First-principles data

With RPBE on rescaled r2SCAN geometries, we obtain for the iodine interstitial (I_i) in titanium nitride [Fm-3m, #225] (ground-state site, kick-out geometry with I on the N site, I neighbors: 6 Ti and 13 N, matrix N shifted off-lattice, I source gas: I2) (remark: not checked against measurements; the small cell strains the interstitial, raising its energy) a heat of solution without zero-point correction of 14.11 eV and a solution energy including r2SCAN zero-point energy of 14.15 eV.
With harmonic transition-state theory on r2SCAN+rVV10//rev-vdW-DF2, we obtain for H2O* → OH* + H* on the Si-terminated Mo3Si(110) surface (remark: the same calculation in rev-vdW-DF2 missed its lab check on barriers) a log10 of the forward rate coefficient in s⁻¹ at 200 °C of 3.8, a log10 of the forward rate coefficient in s⁻¹ at 300 °C of 5.3, a log10 of the forward rate coefficient in s⁻¹ at 400 °C of 6.4, a log10 of the reverse rate constant in s⁻¹ at 300 °C, per site at unit coverages of 2.1 and a log₁₀ of the surface reaction probability per collision from the gas phase at 300 °C of -4.7.
Calculations on an O vacancy (charge +2; 5.2 Å into the amorphous Al2O3 from the interface; nearest its centre are Al at 2.2 Å, Al at 2.2 Å and O at 2.3 Å) in a stack of non-crystalline Al2O3 layer over a non-crystalline InGa3Zn2O8 underlayer with PBEsol on HSE06 geometries (remark: atoms' shifts narrowly missed their lab check; one small model of the interface) yield an initial-state Al 2p core-electron binding energy shift (ΔCEBE) induced by the defect on one atom lying 2.2 Å from its centre, the lower in value of 2 classes at that radius of 0.72 eV, a defect-induced Al 2p core-level binding energy shift (initial-state approximation, single atom at 2.2 Å from the defect centre, higher-valued of 2 groups there) of 0.89 eV, an initial-state contribution to the defect-induced O 1s binding-energy shift of an atom 2.3 Å from the defect's center of 0.97 eV, an initial-state contribution to the defect-induced Al 2p binding-energy shift of an atom 2.4 Å from the defect's center of 0.47 eV, an initial-state O 1s core-electron binding energy shift (ΔCEBE) induced by the defect on one atom lying 2.5 Å from its centre, the lower in value of 2 classes at that radius of 0.99 eV and a defect-induced O 1s core-level binding energy shift (initial-state approximation, single atom at 2.5 Å from the defect centre, higher-valued of 2 groups there) of 1.07 eV.
With rev-vdW-DF2, we obtain for N2O adsorbed on θ-TaN(0001) whose next N layer is fully replaced by NH (coverage 1.12 per nm², reacted: split into N2 (unbound) and O (on Ta), 1 N-O bond opened) (remark: not checked against measurements; an idealized termination; other products may be lower) a reactive chemisorption energy, gas-phase reference (negative = exothermic) of -2.53 eV.
With HSE06 on r2SCAN geometries, we obtain for a Zn atom (bonded to 4 O at 1.95 to 2.02 Å) in In-Ga-Zn oxide (amorphous, 1:1:4 metal atomic ratio) (pristine, quenched model 4) (remark: such values missed their lab check; a learned potential made the glass) a ⁶⁷Zn NQCC (C_Q) of -20.2 MHz.
With r²SCAN, we obtain for the tantalum vacancy at a coherent twin boundary with (112) as the twin plane in tantalum [Im-3m, #229] (after a lateral shift from the ideal structure) a ΔV_rel at a site remote from the fault plane of -7.7 Å3.
With transition-state theory on HSE06-D3(BJ)//r2SCAN+rVV10, we obtain for the reaction [C4H9S]* + MoO2Cl2 → Cl* + [C4H9S]MoO2Cl at a full inhibitor layer of butanethiol (bound by BuSH → C4H9S* + H*; 0.8 per nm²) on bare amorphous HfO2 (1.19 nm² cell, gas at 10 Pa) (remark: not checked against measurements; in the adsorbed product the ligand only bridges to the surface; one patch of a glass that a learned potential made; with estimated vibrations) an Arrhenius desorption energy E_des of the gaseous product, T = 400 °C of 1.63 eV and a base-10 logarithm of the product desorption rate constant in s⁻¹ at 400 °C of 8.1.
With r2SCAN+rVV10, we obtain for SiH4 adsorbed on bare InAs(110) (coverage 0.64 per nm², intact) (remark: this method missed its lab check) an electronic adsorption energy ΔE_ads, exothermic negative of -0.33 eV.
Calculations on the reaction Ru(tmm)(CO)3 → Ru(tmm)(CO)2* + CO (Ru(tmm)(CO)3 = tricarbonyl(trimethylenemethane)ruthenium) at a full inhibitor layer of HCOOH (bound by HCOOH + OH* → CHO2* + H2O; 1.4 per nm²) on methylated amorphous SiO2 (a model of SiOCH), with 2.8 Si-CH3 and 1.4 OH per nm² (1.45 nm² cell) with optB88-vdW//r2SCAN+rVV10 (remark: not checked against measurements; an unconfirmed saddle; one patch of a glass that a learned potential made; the slab may have a lower form) yield an E_TS relative to the separated reactants of 1.02 eV, an activation barrier relative to the adsorbed state of 1.68 eV and a shift of the transition-state energy by the inhibitor, inhibited less uninhibited surface, each at its best site of 0.07 eV.
With a collision-limit estimate on ωB97M(2)//PBE0-D3(BJ), we obtain for the gas-phase reaction Ta(NtBu)H3 → Ta(NtBu)H2 + H (remark: not checked against measurements) a log10 k_∞ (s⁻¹), upper bound, 200 °C of -20.1, a log10 k_∞ (s⁻¹), upper bound, 300 °C of -13.5 and a log10 k_∞ (s⁻¹), upper bound, 400 °C of -9.0.
With optB88-vdW//rev-vdW-DF2, we obtain for the reaction MoH2Cp2(g) + 2 SiH3N(CH3)2(g) → MoSi2(s) + 2 CH3NCH2(g) + 5 C2H2(g) + 5 H2(g) (remark: this method missed its lab check, putting depositions too far uphill) a ZPE-uncorrected reaction energy (electronic energies only) of 11.94 eV, a Gibbs reaction energy at 200 °C, all gases at 1 bar each of 4.81 eV, a Gibbs reaction energy at 300 °C, all gases at 1 bar each of 3.52 eV and a Gibbs reaction energy at 400 °C, all gases at 1 bar each of 2.22 eV.
Calculations on an O atom (bonded to 2 In and 1 Ga; 3.34 Å from the defect) at interstitial H (charge -1; as a hydroxyl; nearest metals Zn at 2.3 Å, In at 2.6 Å, Zn at 2.9 Å, In at 2.9 Å and Ga at 2.9 Å) in low-density a-InGaZnO4 (ρ = 5.53 g/cm³) with r²SCAN (remark: such values missed their lab check; a learned potential made the glass; metals trap two of the electrons, and in HSE06 such forms are almost never as stable as charge +1) yield a ¹⁷O C_Q of 4.94 MHz and a quadrupole asymmetry parameter η of 0.58.
Calculations on aluminum on the nitrogen site (Al_N) in aluminum nitride (global-minimum configuration found for each charge state) with r²SCAN (remark: not checked against measurements) yield a transition level ε(0/−) measured from the VBM of 3.53 eV, a pressure coefficient of the energy separation from the VBM up to the (0/-1) level of 12 meV/GPa and a pressure derivative of the (0/-1) level depth below the conduction-band minimum of 30 meV/GPa.
With harmonic transition-state theory on rev-vdW-DF2, we obtain for the reaction MoOCl2* → MoCl2* + O* on Mo(110) (remark: this method missed its lab check on barriers; the saddle has no imaginary mode on a rigid slab) a log10 of the forward rate coefficient in s⁻¹ at 200 °C of 10.3, a log10 of the forward rate coefficient in s⁻¹ at 300 °C of 10.6, a log10 of the forward rate coefficient in s⁻¹ at 400 °C of 10.9 and a log10 of the reverse rate constant in s⁻¹ at 300 °C, per site at unit coverages of 4.5.
With r²SCAN, we obtain for an oxygen self-interstitial adjacent to an oxygen self-interstitial (O_i–O_i) in β-gallium(III) oxide [C2/m, #12] (charge +2, at a 3-fold site of O, C1 symmetry, local vibrational mode: the 2nd highest of 2, shared by the defect's O and O) (remark: its lab check passed, but had no case like this) a ¹⁶O → ¹⁸O isotope shift of the harmonic frequency (both defect O atoms substituted) of -26.5 cm^-1.
Calculations on the transition state in the aqueous cleavage of the Sn-O bond of Sn(OH)3-OSn(OH)3 (a cluster model of SnO2) by acid hydrolysis with H3O⁺ (6 further explicit waters, etchant at 1 mol/L, hydrolysis; at this point: Sn-O breaks) with B3LYP-D4/C-PCM yield a Sn–O(leaving group) distance of 3.372 Å and a magnitude of the imaginary vibrational frequency of 65 cm^-1.
With ωB97M-V/SMD//B3LYP-D4, we obtain for the third intermediate in the aqueous cleavage of the Si-N bond of Si(NH2)2F-NHSiH3 (a cluster model of silicon nitride) by acetic acid (3 further explicit waters, etchant at 1 mol/L, associative path; at this point: adduct) a Wiberg bond index of the Si–N bond to the leaving group of 0.82, an IAO partial charge of the central Si of 1.83 e, a leaving-nitrogen IAO charge of -1.18 e and a Wiberg index of the Si–O bond just formed of 0.76.
With HSE06 on r2SCAN+rVV10 geometries, we obtain for S dopant on the N sublattice at the (10-10)-plane 180° domain wall in wurtzite AlN (zigzag inversion domain wall IDB*, defect charge +1, one defect in every 93 Å² of wall plane, wall held planar throughout its motion) (remark: not checked against measurements) an energy barrier for moving the defect-free domain wall over the same wall area of 3.071 eV.
With B2GP-PLYP-D3(BJ)//ωB97X-D3(BJ), we obtain for the gas-phase dissociation SnH(NMe2) → SnH + NMe2 (remark: not checked against measurements) a bond strength (BDE, 0 K) of 2.79 eV.
With one-shot HSE06 on r2SCAN+rVV10 orbitals and geometries, we obtain for a free-standing (101) slab of polar orthorhombic (Pca21) ZrO2 with 8 cation layers (polar c axis, 2 O replaced with F (2 F per O) on each face of a 37 Å² surface cell) (remark: this method missed its lab check; it may have no barrier to the lower form; only metastable; the k-mesh can miss a band edge) a bulk-referenced ionization potential of the positively polarized surface of 8.54 eV and an ionization energy (IE) from the bulk VBM at the face with negative polarization charge of 11.00 eV.
Calculations on the etch step (*Si)GeH2(OH) → *SiH + GeH(OH)(g) (GeH(OH) leaving) on Si(111), with one H on each top Si atom (1.15 nm² cell) with r2SCAN+rVV10 (remark: its k-points omit Γ, so the gap may be too wide) yield a calculated HOMO–LUMO gap of the thin slab before the step, including surface states of 1.43 eV, a calculated thin-slab energy gap at the reaction saddle point, taking surface states into account of 1.40 eV and a calculated HOMO–LUMO gap of the thin slab after the step (including surface states, any gaseous product removed) of 1.43 eV.
With optB88-vdW//rev-vdW-DF2, we obtain for scission of surface-bound CH3CH(CH3)NCHCHNC(CH2)CH3 into surface-bound CH3CH(CH3)NCHCHN and CH3CCH2 on the Ni/Si termination of NiSi(111) (remark: the same calculation in rev-vdW-DF2 missed its lab check) a barrier height from the adsorbed reactant to the transition state of 1.31 eV and an E_a,app (from the gas-phase reactant) of -2.96 eV.
Calculations on an adlayer of CN on Si-terminated TaSi2(10-12) (1.53 nm² cell) with RPBE//rev-vdW-DF2 (remark: not checked against measurements; the surface itself rearranges) yield an adlayer energy of formation normalized per adsorbate, 5.2 adsorbates per nm², reference gases CH4, NH3 and H2 of 2.71 eV.
Calculations on a pair of neutral Mn and Ag atoms in vacuum (spin-polarized (unrestricted), lowest state found) with scalar-relativistic r2SCAN yield an expectation value of the total spin-squared operator S² at r = 1.2 Å of 2.01, an expectation value of the total spin-squared operator S² at r = 1.3 Å of 6.02, an expectation value of the total spin-squared operator S² at r = 1.4 Å of 6.02, an expectation value of the total spin-squared operator S² at r = 1.5 Å of 12.03, an expectation value of the total spin-squared operator S² at r = 1.6 Å of 12.03 and an expectation value of the total spin-squared operator S² at r = 1.8 Å of 12.03.